V4Al3 (I4/mmm, tetragonal), (100)-oriented surface, slab thickness = 4.7 Å; DFT (PBEsol); D(E) averaged from about 0.2 eV below to about 0.2 eV above EF 0.784 states/eV per atom
BaLa2O2 (I4/mmm), (101) surface, 12.2 Å film; r2SCAN-L; D(E) averaged from about 0.2 eV below to about 0.2 eV above EF 1.012 states/eV per atom
BaSr8Ca4, (100) slab, thickness: approx. 7 Å, indexing: ordered cell, substitution: Eu for outermost Ca; DFT (r2SCAN); D(E) averaged from about 0.2 eV below to about 0.2 eV above EF 0.869 states/eV per atom; spin polarisation of the electronic states near the Fermi level 6.14 %; largest on-site spin moment 6.757 Bohr magnetons
HfIrCuAl (F-43m, cubic), (110)-oriented surface, slab thickness = 4.4 Å; vdW-DF-cx; D(E) averaged from about 0.2 eV below to about 0.2 eV above EF 1.012 states/eV per atom
HfZrB4 (P6/mmm), (11-20) surface, 9.4 Å film; BEEF-vdW; D(E) averaged from about 0.2 eV below to about 0.2 eV above EF 0.458 states/eV per atom
D019 Fe3Ga, (10-10)-oriented surface, slab thickness = 8.8 Å; GAM; D(E) averaged from about 0.2 eV below to about 0.2 eV above EF 0.847 states/eV per atom; spin polarisation of the electronic states near the Fermi level -51.72 %; largest on-site spin moment 2.731 Bohr magnetons
CaAu2GaAl (I-4m2), (100) surface, 6.2 Å film; AM05; D(E) averaged from about 0.2 eV below to about 0.2 eV above EF 0.468 states/eV per atom
BaAu3Si (I4mm); hybrid DFT (HSE06); D(E) averaged from about 0.2 eV below to about 0.2 eV above EF 0.353 states/eV per atom
AuGa (Pnma, orthorhombic); SG4; D(E) averaged from about 0.2 eV below to about 0.2 eV above EF 0.232 states/eV per atom
Co2Ni3As2, (010) film, about 11 Å thick (on the ordered crystal's own axes), with Mn for the outermost Co; N12; D(E) averaged from about 0.2 eV below to about 0.2 eV above EF 0.798 states/eV per atom; spin polarisation of the electronic states near the Fermi level -1.65 %; largest on-site spin moment 3.064 Bohr magnetons
Pu2Rh2In (P4/mbm, tetragonal), (100)-oriented surface, slab thickness = 7.4 Å; DFT (PBEsol); D(E) averaged from about 0.2 eV below to about 0.2 eV above EF 3.047 states/eV per atom; spin polarisation of the electronic states near the Fermi level 80.60 %; largest on-site spin moment 4.878 Bohr magnetons
CoPtNi2Si5 (P3m1, trigonal), (11-20)-oriented surface, slab thickness = 7.5 Å; hybrid DFT (HSE06); D(E) averaged from about 0.2 eV below to about 0.2 eV above EF 0.284 states/eV per atom
LaPt4Zn2Al (R-3m, rhombohedral); vdW-DF3-opt2; D(E) averaged from about 0.2 eV below to about 0.2 eV above EF 0.440 states/eV per atom
ScTeSe4 (C2/m, monoclinic); mBEEF; D(E) averaged from about 0.2 eV below to about 0.2 eV above EF 0.459 states/eV per atom
bcc tantalum metal, (001)-oriented surface, slab thickness = 14.8 Å; SCAN+rVV10; D(E) averaged from about 0.2 eV below to about 0.2 eV above EF 0.981 states/eV per atom
Hf2TiCrC4 (C2/m); DFT (r2SCAN); D(E) averaged from about 0.2 eV below to about 0.2 eV above EF 0.261 states/eV per atom; spin polarisation of the electronic states near the Fermi level 53.36 %; Voigt–Reuss–Hill shear modulus 172.3 GPa; polycrystalline Young's modulus (Hill) 417.4 GPa; largest on-site spin moment 2.013 Bohr magnetons; Poisson's ratio (Voigt–Reuss–Hill average) 0.211
Ti3Ga (Pmmn, orthorhombic); DFT (LDA); D(E) averaged from about 0.2 eV below to about 0.2 eV above EF 0.966 states/eV per atom
ScHfTe4 (P2/m, monoclinic); rMS-RPBEl; D(E) averaged from about 0.2 eV below to about 0.2 eV above EF 0.355 states/eV per atom
SrAg4 (I4/mmm), (100) surface, 8.6 Å film; v2-sregTM (remark: doubtful); D(E) averaged from about 0.2 eV below to about 0.2 eV above EF 0.412 states/eV per atom
BaPd2Au (R-3m, rhombohedral), (11-20)-oriented surface, slab thickness = 11.6 Å; r2SCAN+SOC; D(E) averaged from about 0.2 eV below to about 0.2 eV above EF 0.345 states/eV per atom
MoRuNi, (010) slab, thickness: approx. 8 Å, indexing: ordered cell, substitution: Cu for outermost Ni; DFT (PBEsol); D(E) averaged from about 0.2 eV below to about 0.2 eV above EF 0.783 states/eV per atom
CrZrTaC3 (Imm2, orthorhombic), (010)-oriented surface, slab thickness = 4.5 Å; HSEsol; D(E) averaged from about 0.2 eV below to about 0.2 eV above EF 0.100 states/eV per atom; spin polarisation of the electronic states near the Fermi level 38.32 %; largest on-site spin moment 2.638 Bohr magnetons
BaMn2Ge2 (I4/mmm, tetragonal), (100)-oriented surface, slab thickness = 4.0 Å; SOGGA; D(E) averaged from about 0.2 eV below to about 0.2 eV above EF 0.582 states/eV per atom; spin polarisation of the electronic states near the Fermi level -5.73 %; largest on-site spin moment 3.145 Bohr magnetons
CoAl5 (P-3m1, trigonal), (11-20)-oriented surface, slab thickness = 8.4 Å; HISS (remark: doubtful); D(E) averaged from about 0.2 eV below to about 0.2 eV above EF 0.356 states/eV per atom
Ti2W2C3 (C2/m, monoclinic), (001)-oriented surface, slab thickness = 10.3 Å; HISS; D(E) averaged from about 0.2 eV below to about 0.2 eV above EF 0.268 states/eV per atom
ZrIrCoZn (F-43m, cubic), (110)-oriented surface, slab thickness = 10.8 Å; HISS+SOC; D(E) averaged from about 0.2 eV below to about 0.2 eV above EF 0.296 states/eV per atom
Zr4N5 (C2/m); r2SCAN+rVV10; D(E) averaged from about 0.2 eV below to about 0.2 eV above EF 0.213 states/eV per atom
Fe5Co3 (I4/mmm, tetragonal), (100)-oriented surface, slab thickness = 9.9 Å; HISS (remark: doubtful: the cells may be in different spin or electronic states, so their differences needn't come from the stated change); D(E) averaged from about 0.2 eV below to about 0.2 eV above EF 0.117 states/eV per atom; spin polarisation of the electronic states near the Fermi level 75.28 %
La2BiS (R-3m), (11-20) surface, 10.9 Å film; SOGGA; D(E) averaged from about 0.2 eV below to about 0.2 eV above EF 0.478 states/eV per atom
ThCr2Si2-type SmCo2Si2; DFT (r2SCAN); D(E) averaged from about 0.2 eV below to about 0.2 eV above EF 1.174 states/eV per atom; spin polarisation of the electronic states near the Fermi level 63.74 %; largest on-site spin moment 5.492 Bohr magnetons
RuNi2Cu2Al5, (110) film, about 8 Å thick (on the ordered crystal's own axes), with Pt for the outermost Al; HSE12s; D(E) averaged from about 0.2 eV below to about 0.2 eV above EF 0.400 states/eV per atom
IrB (Cmcm), (100) surface, 4.0 Å film; TASK; D(E) averaged from about 0.2 eV below to about 0.2 eV above EF 0.484 states/eV per atom